Computed values

With GGA-PBEsol, we obtain for the (110) surface plane of tetragonal Y5Bi4Se (I4/m) (20.6 Å film) a surface energy σ of 0.86 J/m2.
Calculations on the (110) surface of CrNi4 (I4/m) (11.7 Å film) with GGA-PBEsol yield a surface energy σ of 3.03 J/m2.
Calculations on the (101) surface plane of tetragonal Ag2HgI4 (I-42m) (17.0 Å film) with PET-MAD-S 1.6 (machine-learned potential) yield a surface energy σ of 0.11 J/m2.
With r²SCAN+D3(BJ)-ATM, we obtain for the (110) surface of CuGe3As4 (Pmn21) (10.4 Å film) (remark: doubtful: it includes the strain energy of another functional's geometry) a surface energy σ of 0.57 J/m2.
Calculations on the (010) surface plane of orthorhombic La2NiSb (Pnma) (6.7 Å film) with GGA-PBEsol yield a surface energy σ of 1.13 J/m2.
Calculations on the (100) surface of PtNi4Cu4 (I4/mmm) (3.8 Å film) with MACE-MPA-0 (machine-learned potential) yield a surface energy σ of 1.89 J/m2.
Calculations on the (100) surface plane of orthorhombic Ni2InTe (Pbcm) (7.9 Å film) with GGA-PBEsol yield a surface energy σ of 1.32 J/m2.
Calculations on the (100) surface plane of tetragonal TiAl3N4 (I4/mmm) (6.2 Å film) with TM (remark: doubtful: it includes the strain energy of another functional's geometry) yield a surface energy σ of 1.70 J/m2.
With vdW-DF3-opt2, we obtain for the (110) surface of TlCuHfS3 (Cmcm) (10.6 Å film) (remark: doubtful: it includes the strain energy of another functional's geometry) a surface energy σ of 0.69 J/m2.
Calculations on the (11-20) surface of AlB3P2As2 (P3m1) (5.1 Å film) with GGA-PBEsol yield a surface energy σ of 0.92 J/m2.
Calculations on the (010) surface of MoRuGe4 (P21/m) (7.0 Å film) with GGA-PBEsol yield a surface energy σ of 1.50 J/m2.
Calculations on the (10-10) surface of Cs3F2Cl (P-3m1) (3.8 Å film) with r²SCAN+rVV10 yield a surface energy σ of 0.33 J/m2.
Calculations on the (010) surface plane of monoclinic TlHfS2F (P21/m) (12.7 Å film) with TM (remark: doubtful: it includes the strain energy of another functional's geometry) yield a surface energy σ of 0.59 J/m2.
Calculations on the (100) surface plane of monoclinic ordered In0.4Al0.6N (C2) (3.6 Å film) with r²SCAN yield a surface energy σ of 2.22 J/m2.
Calculations on the (110) surface plane of cubic ZrRuFeSn (F-43m) (11.1 Å film) with r²SCAN (remark: doubtful) yield a surface energy σ of 1.69 J/m2.
Calculations on the (001) surface plane of monoclinic Sc3Ag2Ga4 (C2/m) (21.8 Å film) with PET-OMAD-S (machine-learned potential) yield a surface energy σ of 1.16 J/m2.
With HSE, we obtain for the (110) surface plane of monoclinic RbHgF2Br (P21/m) (3.9 Å film) (remark: doubtful: it includes the strain energy of another functional's geometry) a surface energy σ of 0.09 J/m2.
With DFT-LDA, we obtain for the (11-20) surface plane of trigonal Al2BPAs2 (P3m1) (3.7 Å film) (remark: doubtful: it includes the strain energy of another functional's geometry) a surface energy σ of 0.49 J/m2.
With SevenNet-0 (machine-learned potential), we obtain for the (110) surface plane of tetragonal Mg4ScRh5 (P4/mmm) (4.4 Å film) a surface energy σ of 1.54 J/m2.
With HSE12s, we obtain for the (001) surface of Pt8Sn (I4/mmm) (7.9 Å film) (remark: doubtful: it includes the strain energy of another functional's geometry) a surface energy σ of 1.80 J/m2.
With r²SCAN, we obtain for the (100) surface of LiAuS2 (C2/m) (10.1 Å film) a surface energy σ of 0.23 J/m2.
With HSE, we obtain for the (10-10) surface plane of hexagonal Sc3RuGa2Al3 (P-62m) (17.2 Å film) (remark: doubtful: it includes the strain energy of another functional's geometry) a surface energy σ of 1.67 J/m2.
With HISS, we obtain for the (100) surface plane of tetragonal Mg5LaY2 (I4/mmm) (10.6 Å film) (remark: doubtful: it includes the strain energy of another functional's geometry) a surface energy σ of 1.00 J/m2.
Calculations on the (11-20) surface plane of kotulskite (PdTe) (P63/mmc) (8.3 Å film) with PET-OMAD-S (machine-learned potential) yield a surface energy σ of 0.62 J/m2.
Calculations on the (110) surface of MgPd2Cu (Fm-3m) (4.3 Å film) with DFT-LDA (remark: doubtful: it includes the strain energy of another functional's geometry) yield a surface energy σ of 1.74 J/m2.
With BEEF-vdW, we obtain for the (11-20) surface plane of trigonal CoAg3Cu2 (P3m1) (4.1 Å film) (remark: doubtful: it includes the strain energy of another functional's geometry) a surface energy σ of 1.00 J/m2.
With optPBE-vdW, we obtain for the (11-20) surface of BaPtTeO6 (P312) (10.5 Å film) (remark: doubtful: it includes the strain energy of another functional's geometry) a surface energy σ of 1.41 J/m2.
With HSE, we obtain for the (110) surface plane of cubic ZrNiCuAl (F-43m) (6.5 Å film) (remark: doubtful: it includes the strain energy of another functional's geometry) a surface energy σ of 1.88 J/m2.
With GGA-PBEsol, we obtain for the (10-10) surface plane of hexagonal Mn2Ge (P-62m) (5.6 Å film) a surface energy σ of 1.98 J/m2.
With r²SCAN+SOC, we obtain for the (110) surface plane of tetragonal MgPtIn (I4mm) (14.7 Å film) (remark: doubtful: it includes the strain energy of another functional's geometry) a surface energy σ of 0.76 J/m2.
Calculations on the (110) surface plane of monoclinic Sc8C2O (C2/m) (5.6 Å film) with DFT-LDA (remark: doubtful: it includes the strain energy of another functional's geometry) yield a surface energy σ of 1.55 J/m2.
With MACE-MPA-0 (machine-learned potential), we obtain for the (10-10) surface plane of rhombohedral ScZr3Ru4 (R-3m) (6.6 Å film) a surface energy σ of 2.17 J/m2.